With mBEEF, we obtain for a neutral missing aluminum atom (V_Al) (site 6 of 6) in Al3N2As in No. 156 (36-atom cell, from the pure elements) (remark: doubtful: it includes the strain energy of another functional's geometry) an energy of formation of 2.00 eV. With r2SCAN, we obtain for a zirconium-for-lanthanum substitution (Zr_La) in lanthanum yttrium aluminum carbide LaY2AlC in No. 10 (1 in 6) a lattice parameter a of 4.907 angstrom, a cell length b of 4.906 angstrom, a c of 5.085 angstrom, an average of the 2 shortest interatomic distances from the doping site of 2.284 angstrom and a relative change in mean atomic volume of -2.664 %. With r2SCAN, we obtain for Y5SnS4 in I4/m a lattice parameter a of 8.988 angstrom and a c of 5.704 angstrom. With r2SCAN, we obtain for MgZr5Zn4 in P4/mmm a lattice parameter a of 3.351 angstrom, a c of 16.95 angstrom, a theoretical density of 6.475 g/cm3, an average nearest-neighbor distance of 2.895 angstrom and a shortest interatomic distance d_min of 2.877 angstrom. With LDA, we obtain for a sulfur-for-iodine substitution (S_I) in NbSe2IBr in No. 2 (1 in 6) a net μ_spin per cell of 1 Bohr magnetons and a highest spin moment of any atom of 0.325 Bohr magnetons. With SOGGA, we obtain for a neutral germanium-on-aluminum antisite (Ge_Al) in cobalt aluminum germanide Co6AlGe in No. 123 (32-atom cell, from the pure elements) (remark: doubtful: it includes the strain energy of another functional's geometry) an energy of formation of 0.27 eV. With r2SCAN, we obtain for the (100) surface of Zn2SnGeAs4 in No. 82 (11.5 Å film) a specific surface energy of 0.90 J m-2. Calculations on the (10-10) surface of Mg3PdGa2Al3 in P-62m (17.8 Å film) with HLE17 yield a WF of 4.46 eV.